At the LDA level, silver-site cobalt in NaAgO in Cmme (on 1 of 8 sublattice sites) shows a calculated energy gap between occupied and unoccupied states of 0.192 eV.
At the WC level, copper-site tungsten in α-CuInSe$_{2}$ (dopant: W, 25%) shows a calculated energy gap between occupied and unoccupied states of 0.000 eV.
At the HSE06 level, a neutral zinc monovacancy in K$_{2}$ZnPo$_{2}$ in Ibam (supercell size: 30 atoms) shows a calculated energy gap between occupied and unoccupied states of 1.035 eV.
According to LDA, Sb substituting for S in vysotskite (PdS) in P42/m (1 in 16) has a calculated energy gap between occupied and unoccupied states of 0.000 eV.
At the r2SCAN level, LaRhC$_{2}$ in P4$_{1}$ shows a calculated energy gap between occupied and unoccupied states of 0.000 eV.
According to r2SCAN, RuPdGeSi in Pmn2$_{1}$ has a calculated energy gap between occupied and unoccupied states of 0.000 eV.
According to TM, a neutral H interstitial in MgCdZn8Te10 in P1 (40-atom cell) has a calculated energy gap between occupied and unoccupied states of 0.000 eV.
According to HSE06, lead-site zinc in pyrite-type PbO$_{2}$ (on 1 of 8 sublattice sites) (remark: doubtful: the moment doesn't fit the electron count, so bands are partly filled on this k-mesh) has a calculated energy gap between occupied and unoccupied states of 0.000 eV, a total spin moment m$_{s}$ of the cell of 2.25 μ_B and a highest spin moment of any atom of 0.360 μ_B.